According to DFT (r2SCAN), the cubic SnNiTh (110) surface in No. 216 (top layer SnNiTh, then SnNiTh) has a work function of 3.47 eV.
At the r²SCAN with HSE06 band edges level, Tm on Ca's site in CaGaO(BO3) in Ccc2 shows a unpaired electrons outside 4f shells (charge +1) of 0.00, a unpaired electrons outside 4f shells (charge 0) of 1 and a unpaired electrons outside 4f shells (charge -1) of 0.00.
At the r²SCAN+U level, the rhombohedral CrZnF6 (0001) surface in No. 148 (top layer a half-occupied layer of Zn, then 3 F) shows an outer atoms move out from slab middle (Zn) of -2.04 Å.
At the r²SCAN with HSE06 band edges level, a native vanadium interstitial in ilmenite-type VCuO3 in No. 148 (remark: further charges may be stable) shows a unpaired electrons (charge +5) of 0.00, a unpaired electrons (charge +4) of 1, a unpaired electrons (charge +3) of 2, a unpaired electrons (charge +2) of 3, a unpaired electrons (charge +1) of 4 and a unpaired electrons (charge -3) of 4.
At the hybrid DFT (HSE06) level, W on Ta's site in Rb2CuTaSe4 in Fddd shows a transition level above valence band (+1/0) of 1.48 eV, a transition level below conduction band (+1/0) of 1.43 eV, a transition level above valence band (0/-1) of 2.55 eV and a transition level below conduction band (0/-1) of 0.35 eV.
According to hybrid DFT (HSE06), the monoclinic Ga4CaO7 (111) surface in No. 15 (top layer Ca, then Ga, from the bulk band edges) has an ionization potential of 7.82 eV.
According to DFT (r2SCAN), the hexagonal Nb3S4 (21-30) surface in No. 176 (top layer Nb, then a half-occupied layer of S, 2 S, Nb, Nb, S and Nb) has a work function of 3.68 eV.
According to PBE0, the Si-Mg pair (Si_Zr–Mg_Zr) in m-ZrO2 (remark: the host may rearrange around Mg_Zr–Si_Zr(0)) has a transition level above valence band (0/-2) of 1.97 eV.
According to r²SCAN+rVV10, monoclinic EuSrI4 in No. 10 has a computed layer band gap of 1.38 eV and a computed layer band gap with spin-orbit coupling of 1.11 eV.
At the DFT (r2SCAN) level, the P-C pair (P_In–C_P) in zinc-blende InP in No. 216 shows a transition level above valence band (+1/0) of 0.97 eV and a transition level above valence band (0/-1) of 1.05 eV.
At the DFT (r2SCAN) level, the monoclinic Mo3BaO10 (10-1) surface in No. 14 (top layer 2 O, then O, Mo, MoO, O, a half-occupied layer of O, Ba, O, Mo, 2 O, O, 2 O, O and Mo, pattern: 1 of 2 that end so, from the bulk band edges) shows an electron affinity of 5.96 eV.
According to r²SCAN with HSE06 band edges, a Sn-on-Si substitution (Sn_Si) in α-Si3N4 in No. 159 (6c site (0.08, 0.51, 0), most favorable growth conditions for this defect) has a formation energy with Fermi level in mid gap of 2.81 eV.
According to DFT (r2SCAN), the (10-10) surface of CaHgPb in P63/mmc (ending in half a plane of Ca over HgPb) has a work function of 2.72 eV.
According to DFT (r2SCAN), the monoclinic Ga2CaO4 (001) surface (top layer 2 O, then O, O, CaGa, CaGa, Ga, Ga, O, O, 2 O, 2 O, O, O, Ga, Ga, CaGa and Ga) has an outer atoms move out from slab middle (O) of -0.15 Å.
According to hybrid DFT (HSE06), a Mo-on-As substitution (Mo_As) in monoclinic BiAsO4 in No. 14 has a transition level above valence band (+1/-1) of 3.30 eV, a transition level below conduction band (+1/-1) of 1.52 eV, a transition level above valence band (-1/-2) of 3.69 eV, a transition level below conduction band (-1/-2) of 1.13 eV, a transition level above valence band (-2/-3) of 4.30 eV and a transition level below conduction band (-2/-3) of 0.52 eV.
According to DFT (r2SCAN), the Sr-C pair (Sr_Hf–C_O) in monoclinic HfO2 in No. 14 has a lowest energy found relative to the nearest pair (charge -4, 3.84 Å apart) of -1.07 eV, a lowest energy found relative to the nearest pair (charge -4, 4.02 Å apart) of -0.90 eV, a lowest energy found relative to the nearest pair (charge -4, 4.24 Å apart) of -0.88 eV, a lowest energy found relative to the nearest pair (charge -4, 4.36 Å apart) of -0.96 eV, a lowest energy found relative to the nearest pair (charge -4, 4.45 Å apart) of -0.86 eV and a lowest energy found relative to the nearest pair (charge -4, 4.49 Å apart) of -0.61 eV.
At the r²SCAN with HSE06 band edges level, antisite Se on the Zn sublattice (Se_Zn) in trigonal ordered ZnSe0.5S0.5 in No. 156 (Wyckoff position 1b at (1/3, 2/3, 0.48)) (remark: further charges may be stable) shows a zero phonon line (hole capture at charge -2) of 1.62 eV, a relaxation energy (hole capture at charge -2) of 0.35 eV, a mean phonon energy (hole capture at charge -2) of 20 meV, a classical barrier to nonradiative capture (hole capture at charge -2) of 1.14 eV, an emission peak if radiative (hole capture at charge -2) of 1.27 eV and an emission width at 300 K (hole capture at charge -2) of 0.33 eV.
According to hybrid DFT (HSE06), a N-on-Te substitution (N_Te) in cubic CaTe2 in No. 205 has a transition level above valence band (+1/0) of 0.45 eV, a transition level below conduction band (+1/0) of 2.14 eV, a transition level above valence band (0/-1) of 0.86 eV and a transition level below conduction band (0/-1) of 1.73 eV.
At the DFT (r2SCAN) level, the (01-15) surface of Th3N4 in R-3m (ending in N over ThN, from the bulk band edges) shows an electron affinity of 1.64 eV.
According to r²SCAN with HSE06 band edges, a Cd vacancy (V_Cd) in tetragonal CdMgSi2As4 in No. 82 (Δμ at the growth limit of lowest defect ΔHf) has a formation energy with Fermi level at valence band top (charge +2) of 2.49 eV, a formation energy with Fermi level at valence band top (charge +1) of 2.91 eV, a formation energy with Fermi level at valence band top (charge 0) of 2.62 eV, a formation energy with Fermi level at valence band top (charge -1) of 2.73 eV and a formation energy with Fermi level at valence band top (charge -2) of 3.18 eV.
According to DFT (r2SCAN), the (110) surface of Ta5Ge3 in I4/mcm (ending in 2 Ta over Ge) has a work function of 4.04 eV.
At the DFT (r2SCAN) level, the (11-20) surface of HfCoGa in P-62m (ending in Ga over 2 Hf) shows a work function of 4.07 eV.
At the r²SCAN+rVV10 level, the tetragonal Bi4Sc5Te (100) surface in No. 87 (top layer a half-occupied layer of ScTe, then ScBi) shows a work function of 3.68 eV.
At the r²SCAN with HSE06 band edges level, a Mg-on-Al substitution (Mg_Al) in tetragonal Al3CuP2Se2 in No. 115 (Wyckoff 2f, x = 0.5, y = 0.5, z = 0.26, most favourable chemical potentials for this defect) shows a formation energy with Fermi level at valence band top (charge 0) of 1.72 eV and a formation energy with Fermi level at valence band top (charge -1) of 1.90 eV.
According to DFT (r2SCAN), a neutral Rh vacancy (V_Rh) in rhombohedral RhMgF6 in No. 148 (Rh-rich limit) (remark: ends as Mg on Rh's site beside a vacancy of Mg) has a unrelaxed formation energy of 12.94 eV and a change of net moment of 1 μB.
According to r²SCAN with HSE06 band edges, antisite Zn on the Si sublattice (Zn_Si) in tetragonal Zn2SiO4 in No. 122 (Δμ at the growth limit of lowest defect ΔHf) (remark: further charges may be stable) has a formation energy with Fermi level at valence band top (charge -1) of 5.89 eV and a formation energy with Fermi level at valence band top (charge -2) of 8.77 eV.
According to DFT (r2SCAN), the (001) surface of W3CoB3 in Cmcm (ending in Co over WB) has a work function of 4.58 eV.
At the DFT (r2SCAN) level, the (100) surface of Co4Ga3Al in P4/mmm (ending in Ga3Al over 4 Co and, on the other side, ending in 4 Co over Ga3Al) shows a mean surface energy of 2.36 J/m² and a mean tensile surface stress averaged over directions of 2.6 N/m.
According to r²SCAN with HSE06 band edges, a Mg-on-Cu substitution (Mg_Cu) in enargite-type Cu3PSe4 (2a site, fractional coordinates 0, 0.15, 0, growth limit where the defect forms most readily) (remark: further charges may be stable) has a formation energy with Fermi level in mid gap of 1.05 eV.
At the DFT (r2SCAN) level, the tetragonal YCa4S5 (101) surface in No. 139 (top layer a half-occupied layer of S, then Ca, S, Ca, S and Y) shows an outer atoms move out from slab middle (S) of -0.14 Å.
According to r²SCAN with HSE06 band edges, an interstitial Li atom (Li_i) in orthorhombic Ta3N5 (μi fixed by the host's decomposition phases) has a formation energy with Fermi level at valence band top (charge +1) of -1.33 eV and a formation energy with Fermi level at valence band top (charge 0) of 0.91 eV.
According to DFT (r2SCAN), the alpha-Ta2SrO6 (010) surface (top layer a half-occupied layer of SrO2, then O, from the bulk band edges) has an electron affinity of 2.71 eV.